DFT results

formula  symmetry  functional  formation energy [eV per atom]
Ni6Sn2GeSi  Pmm2  PBEsol  -0.40